Q: What does r2SCAN0 give for NaAg₂GaF₆ [P2₁/c]?
A: The theoretical bandgap is 5.3 eV.